When Cl₆HRu (C2/m, No. 12) is calculated with r²SCAN+rVV10, the theoretical band gap Eg is 0.7 eV.